Calculated properties

amorphous InGaZnO4 quenched at 270 K/ps, O atom (bonded to 2 In and 2 Zn; 3.64 Å from the defect) at interstitial H (charge +1; as a hydroxyl; nearest metals In at 2.6 Å, In at 2.7 Å, In at 2.8 Å, Ga at 2.8 Å and Zn at 2.9 Å)
functional: LAK on r²SCAN geometries
remark: such values missed their lab check; a learned potential made the glass; includes a lasting rearrangement of the glass
quadrupole coupling C_Q of ¹⁷O: 2.98 MHz